r2SCAN meta-GGA gives W2CrCu3 (Pma2) a density of 12.57 g/cm³, an energy above competing phases of 90 meV/atom, a cohesive energy of 5.09 eV/atom and a states at Fermi level of 0.30 per eV per atom.
r2SCAN meta-GGA predicts that Au3IrOF4 (P-1) has a density of 10.66 g/cm³, an energy above competing phases of 58 meV/atom, a cohesive energy of 3.55 eV/atom and a states at Fermi level of 0.20 per eV per atom.
r2SCAN meta-GGA gives BaIn2ZrSe6 (P-1) a density of 5.01 g/cm³, an energy above competing phases of 44 meV/atom and a cohesive energy of 4.09 eV/atom.
r2SCAN+rVV10 predicts that Bi4O5S (P-1) has a density of 9.03 g/cm³, an energy above competing phases of 36 meV/atom and a cohesive energy of 3.94 eV/atom.
r2SCAN+rVV10 gives SnWSe5 (Pca2_1) a density of 5.93 g/cm³, an energy above competing phases of 68 meV/atom and a cohesive energy of 4.01 eV/atom.
r2SCAN meta-GGA predicts that LaYb2N3 (P21/m) has a density of 9.56 g/cm³, an energy above competing phases of 77 meV/atom, a cohesive energy of 5.20 eV/atom and a states at Fermi level of 0.27 per eV per atom.
r2SCAN meta-GGA gives Ir3Cu5 (R-3m) a density of 14.50 g/cm³, an energy above competing phases of 55 meV/atom, a cohesive energy of 5.05 eV/atom and a states at Fermi level of 0.61 per eV per atom.
r2SCAN+rVV10 gives Mg3NiSb (Pbam) a density of 4.18 g/cm³, an energy above competing phases of 30 meV/atom, a cohesive energy of 2.90 eV/atom and a states at Fermi level of 0.43 per eV per atom.
r2SCAN meta-GGA predicts that Ca2Gd2O5 (C2/m) has a density of 6.15 g/cm³, an energy above competing phases of 54 meV/atom and a cohesive energy of 6.38 eV/atom.
r2SCAN+rVV10 predicts that MnC6S (Amm2) has a density of 2.46 g/cm³, an energy above competing phases of 126 meV/atom, a cohesive energy of 6.75 eV/atom and a states at Fermi level of 0.00 per eV per atom.
r2SCAN+U gives Cu5Sc2AlF24 (P2/m) a density of 2.84 g/cm³ and an energy above competing phases of 33 meV/atom.
r2SCAN meta-GGA gives Sc3GaN4 (Cmmm) a density of 4.95 g/cm³, an energy above competing phases of 167 meV/atom and a cohesive energy of 5.89 eV/atom.
r2SCAN+rVV10 gives SrSeS2 (P-42_1m) a density of 4.18 g/cm³, an energy above competing phases of 27 meV/atom and a cohesive energy of 3.92 eV/atom.
r2SCAN meta-GGA predicts that Sr2Fe3PoO6 (P4_2/mmc) has a density of 4.52 g/cm³, an energy above competing phases of 27 meV/atom and a cohesive energy of 5.07 eV/atom.
r2SCAN meta-GGA gives MnBe (P4/mmm) (no spin) a density of 5.70 g/cm³, a cohesive energy of 3.26 eV/atom and a states at Fermi level of 1.027 per eV per atom.
r2SCAN+rVV10 gives MoGe3P5 (P6_3/mmc) a density of 4.32 g/cm³, an energy above competing phases of 83 meV/atom, a cohesive energy of 4.14 eV/atom and a states at Fermi level of 0.03 per eV per atom.
r2SCAN meta-GGA gives Pt2Al3Si (Pn-3m) a density of 8.29 g/cm³, an energy above competing phases of 8 meV/atom, a cohesive energy of 5.36 eV/atom and a states at Fermi level of 0.31 per eV per atom.
r2SCAN+rVV10 gives Ag2TeO2 (P-3m1) a density of 6.32 g/cm³, an energy above competing phases of 243 meV/atom and a cohesive energy of 3.34 eV/atom.
r2SCAN+U+rVV10 predicts that manganese(I) fluoride (P-4m2) has a density of 3.83 g/cm³, an energy above competing phases of 703 meV/atom and a states at Fermi level of 0.21 per eV per atom.
r2SCAN meta-GGA predicts that Mn2FeCo (P4mm) has a density of 7.55 g/cm³, an energy above competing phases of 12 meV/atom, a cohesive energy of 4.12 eV/atom and a states at Fermi level of 0.26 per eV per atom.
GGA-PBEsol predicts that Mg2Ta7V2Be32C26 (P4/mmm) has a density of 6.09 g/cm³, an energy above competing phases of 37 meV/atom and a states at Fermi level of 0.11 per eV per atom.
r2SCAN meta-GGA gives Ti2V3N5 (C2/m) a density of 5.73 g/cm³, an energy above competing phases of 42 meV/atom, a cohesive energy of 6.28 eV/atom and a states at Fermi level of 0.10 per eV per atom.
r2SCAN+rVV10 predicts that WZn3As4 (P-1) has a density of 7.67 g/cm³, an energy above competing phases of 102 meV/atom, a cohesive energy of 3.28 eV/atom and a states at Fermi level of 0.17 per eV per atom.
r2SCAN meta-GGA gives WOs (Pm-3m) a density of 20.50 g/cm³, a cohesive energy of 7.59 eV/atom and a states at Fermi level of 1.336 per eV per atom.